Crystal & Functional & Equivalent oxide thickness [nm] \\
\hline
three-coordinated fluorine in 2.4-nm-thick HfO$_2$ on top of 1-nm-thick SiO$_2$ with a dipole potential step of +0.2 V & GGA-PBEsol & 1.54 \\